First-principles data

When NiAs (P63/mmc) is measured, the formation enthalpy is -72 kJ/mol (hexagonal, 298 K). Within DFT-LDA, nickeline (NiAs) (P63/mmc) (remark: doubtful: it includes the strain energy of another functional's geometry) is found to have an E_f of -0.33 eV atom⁻¹.
Hf3Sb (P63/mmc) was studied in PET-OMAD-S (machine-learned potential), where its E_f equals -0.30 eV atom⁻¹.
Within r2SCAN meta-GGA, RuCoSi2 (P21) (remark: doubtful: it includes the strain energy of another functional's geometry) is found to have an E_f of -0.56 eV atom⁻¹.
Within DFT (PBEsol), Al7InP2As2Sb4 (Cm) is found to have an E_f of -0.24 eV atom⁻¹.
Within MACE-MPA-0+D3(BJ) (machine-learned potential), CdIn2Se3S (P1) is found to have an E_f of -0.59 eV atom⁻¹.
In5P2As2Sb (I-4m2) was studied in MACE-MPA-0+D3(BJ) (machine-learned potential), where its E_f equals -0.14 eV atom⁻¹.
Within PW91, PtPdGeSi (Pmn21) (remark: doubtful: it includes the strain energy of another functional's geometry) is found to have an E_f of -0.52 eV atom⁻¹.
CdHgZn3S5 (R3m) was studied in PET-OMAD-S (machine-learned potential), where its E_f equals -0.63 eV atom⁻¹.